{"formula": "monoclinic HfO2", "sg": "P21/c", "case": "As on Hf's site, net spin 1 μB at charge -4 and 0 μB at charge -5", "xc": "HISS + one-dimensional multiphonon theory with HSE06 coupling", "remark": "it has rearranged away from the named sites; one charge is never the lowest (negative U); an unsure charge correction; the repulsion is overstated; such values missed their lab check badly, and real capture can be far faster", "direct multiphonon electron capture cross-section at 300 K, charge state -4 [cm²]": 1.1e-22}
{"formula": "wurtzite GaN", "case": "H in an interstitial position next to a Ga vacancy defect, M_tot = 1 μ_B at q = -1, M_tot = 0 μ_B at q = -2", "xc": "DD-r²SCAN + one-dimensional multiphonon theory with HSE06 coupling", "remark": "from an extrapolated curve; other routes probably dominate; such values missed their lab check badly, and real capture can be far faster", "direct multiphonon-emission cross section for valence-band hole capture at 300 K, q = -2 [cm²]": 7.8e-21}
{"formula": "4H-CSi", "sg": "P6_3mc, no. 186", "case": "S substitutional on Si, at the k site of Si, total magnetic moment 0 μ_B for q = +2 and 1 μ_B for q = +1", "xc": "HSE06 + one-dimensional multiphonon theory", "remark": "the same atoms are lower as another defect; the carrier changes its orbital on the way; from an extrapolated curve; such values missed their lab check badly, and real capture can be far faster", "direct multiphonon electron capture cross-section at 300 K, charge state +2 [cm²]": 7.8e-14, "direct multiphonon electron capture cross-section at 150 K, charge state +2 [cm²]": 1.6e-13, "direct multiphonon electron capture cross-section at 450 K, charge state +2 [cm²]": 4.8e-14, "nonradiative electron capture coefficient at 300 K, direct multiphonon emission, for a center initially in charge state +2 [cm³/s]": 1.5e-06, "thermal activation energy of σ_n near 300 K, electron capture at q = +2 [eV]": -0.03}
{"formula": "beta-N4Si3", "sg": "P6_3/m, no. 176", "case": "N vacancy defect, at the N site with 3 Si neighbors (average distance 1.73 Å), spin moment 1 μB in the +2 charge state and 0 μB in the +1 charge state", "xc": "HISS + one-dimensional multiphonon theory with HSE06 coupling", "remark": "one charge is never the lowest (negative U); such values missed their lab check badly, and real capture can be far faster", "direct multiphonon-emission cross section for valence-band hole capture at 300 K, q = +1 [cm²]": 1.2e-21}
{"formula": "GaInO4Zn", "sg": "P2/m, no. 10", "case": "Tc substitutional on Ga, ordered cation arrangement, net magnetization 3 μB (q = +1), 4 μB (q = 0)", "xc": "r²SCAN + one-dimensional multiphonon theory with HSE06 coupling", "remark": "one charge would lose its carrier to a band; other routes probably dominate; such values missed their lab check badly, and real capture can be far faster", "direct multiphonon electron capture cross-section at 300 K, charge state +1 [cm²]": 1.2e-19, "direct multiphonon-emission cross section for valence-band hole capture at 300 K, q = 0 [cm²]": 4.7e-20}
{"formula": "diamond cubic Si", "sg": "Fd-3m", "case": "Sb on Si's site next to a vacancy of Si, net spin 0 μB at charge +1 and 1 μB at charge 0", "xc": "r²SCAN + one-dimensional multiphonon theory with HSE06 coupling", "remark": "the spin is unsure; such values missed their lab check badly, and real capture can be far faster", "direct multiphonon-emission cross section for valence-band hole capture at 300 K, q = 0 [cm²]": 1e-14}